{"formula": "GeS2Se2Sn5Te2", "sg": "No. 8", "xc": "HSE06", "atomic volume [Å^3/atom]": 28.1}
{"formula": "Ni2Sc3Zn", "sg": "No. 123", "case": "+1.2% biaxial strain parallel to (100)", "xc": "HSE06", "atomic volume [Å^3/atom]": 16.9}
{"formula": "As2RhRuY", "sg": "No. 119", "xc": "PET-MAD-S 1.6 (machine-learned potential)", "softest optical mode frequency at q = 0 (negative if unstable) [cm-1]": 109.9}
{"formula": "In2N6Sc3Y", "sg": "No. 10", "xc": "r2SCAN", "mean distance between the yttrium site and the 6 closest atoms [Å]": 2.330}
{"formula": "AlLu2O6Sc", "sg": "No. 12", "xc": "r2SCAN+D3(BJ)-ATM", "CBM effective mass [m_0]": 0.62}
{"formula": "GaIn5P4Sb2", "sg": "No. 21", "xc": "HISS", "atomic volume [Å^3/atom]": 27.0}
{"formula": "AcLuSe3", "sg": "No. 63", "xc": "MACE-MPA-0 (machine-learned potential)", "bulk elastic modulus [GPa]": 56}
{"formula": "Co3IrPt8", "sg": "C2/m", "xc": "r2SCAN", "ΔH_mix relative to IrPt2 (Immm) and CoPt2 (Immm) [meV/atom]": -22.51, "Voigt-Reuss-Hill Poisson ratio ν_VRH": 0.317, "speed of sound (longitudinal, polycrystalline) [km s⁻¹]": 4.590, "transverse elastic wave velocity in the polycrystal [km s⁻¹]": 2.377, "Debye temperature Θ_D from the average sound velocity [K]": 326.1}